Calculated properties

rhombohedral SnGe5Si8 (R3m, #160), H_i⁰, 42-atom host supercell, chemical potentials taken from the elemental phases by PBEsol → defect formation energy 1.05 eV
Cd2GeSe4 (I-4), neutral Cd interstitial, 35-atom cell, from the pure elements by LDA (remark: doubtful: it includes the strain energy of another functional's geometry) → defect formation energy 0.77 eV
Be2Cd2Zn3S7 (Cm), neutral Zn-on-Be antisite (site 1 of 2), 42-atom cell, from the pure elements by LDA (remark: doubtful: it includes the strain energy of another functional's geometry) → defect formation energy 0.18 eV
rhombohedral CuPdPt2Sc4 (R-3m, #166), Cu_Pd⁰, 32-atom host supercell, chemical potentials taken from the elemental phases by r²SCAN → defect formation energy 1.21 eV
trigonal Rh2SrP2 (P3_221, #154), V_Rh⁰ (site 1 of 2), 30-atom host supercell, chemical potentials taken from the elemental phases by PET-MAD-S 1.6+D3(BJ) (machine-learned potential) → defect formation energy 2.80 eV
trigonal Bi2PtSc6 (P31m, #157), Pt_i⁰, 27-atom host supercell, chemical potentials taken from the elemental phases by HSE06 (remark: doubtful: it includes the strain energy of another functional's geometry) → defect formation energy -1.01 eV
monoclinic GaSc4YN6 (P2/m, #10), V_N⁰ (site 4 of 4), 24-atom host supercell, chemical potentials taken from the elemental phases by optB88-vdW (remark: doubtful: it includes the strain energy of another functional's geometry) → defect formation energy 4.41 eV
tetragonal SnPd14Ti (P4/mmm, #123), V_Pd⁰ (site 4 of 5), 32-atom host supercell, chemical potentials taken from the elemental phases by optPBE-vdW (remark: doubtful: it includes the strain energy of another functional's geometry) → defect formation energy 0.74 eV